Calculated properties

rev-vdW-DF2 predicts that AlH(CH₃)₂* → Al(CH₃)₂* + H* on Al/Cu-terminated η2-CuAl(001) (axes b < c < a) (remark: this method missed its lab check) has an energy barrier for the surface reaction from the adsorbed initial state of 0.68 eV and an apparent activation barrier, referenced to the gas-phase reactant of -1.08 eV.
rev-vdW-DF2 on r²SCAN+rVV10 geometries gives the reaction Si-O + H2O → Si-OH + H-O of one molecule with one Si-O bond in TiSi₂O₆ (amorphous) (at one 1.61 Å bond picked for a low transition state, with the attacked Si bonded to 4 O, and the leaving O to 1 Si and 2 Ti at angles of 111° and 138° to the bond) (remark: the same calculation in r2SCAN+rVV10 missed its lab check on reaction energies; a learned potential made the glass; other bonds change too; the search is unsure in glasses with a metal; the attacked bond doesn't fully break; counted from a lower form of the glass) a ΔE_r with respect to the isolated gas molecule and the empty glass host (exothermic if < 0) of -0.43 eV.
r²SCAN on HSE06 geometries gives the Sc-Zr pair (Sc_Hf–Zr_Hf) in monoclinic hafnium oxide (space group P2₁/c, No. 14) (charge +1, spin 1, about C1 symmetry, nucleus: O with 1 Zr at 2.04 Å, 1 Hf at 2.07 Å and 1 Sc at 2.16 Å, 2.56 Å from the atom with the most spin) a ¹⁷O quadrupole coupling constant of -2.26 MHz and a ∫(ρ↑ − ρ↓) dV over the atom's Voronoi cell of 0.122 electrons.
r²SCAN with semicore states gives a Ga atom (bonded to 4 O at 1.83 to 1.88 Å) (the lower in coupling of 2 such) in amorphous In-Ga oxide (In:Ga = 1:2) (defect-free, quenched sample 3) (remark: such values missed their lab check; a learned potential made the glass) a C_Q(⁷¹Ga) of -12.1 MHz.